Calculated properties

KGaGeSe3S (P1) by PBEsol+D3(BJ) -> energy relative to the composition-weighted average of KGaGeS4 and KGaGeSe4 in their I-4 forms 1.050 meV per atom